formula	case	theory	remark	A_iso(⁶⁹Ga) [MHz]	dipolar hyperfine coupling T(⁶⁹Ga) (A∥ = A_iso + 2T) [MHz]
α-gallium nitride	Mn-N pair (Mn_{Ga}–N_{i}), charge +1, spin 2, about Cs symmetry, nucleus: Ga with 4 N at 1.94 to 1.96 Å, 3.17 Å from the atom with the most spin, mean of 2 alike	DD-PBE0 on HSE06 geometries	a state with opposed spins is lower; not HSE06's ground state; the isotropic part lacks core polarization	14.6	1.18
monoclinic gallium(III) oxide	K substituting for Ga (K_{Ga}), charge +2, spin 2, on the Ga site with 4 O at a mean 1.84 Å, about C1 symmetry, nucleus: Ga with 6 O at 1.87 to 2.10 Å, 5.03 Å from the atom with the most spin	HSE06	a lower, rearranged state exists; the ground state is unsure; the isotropic part lacks core polarization	-24.2	-0.48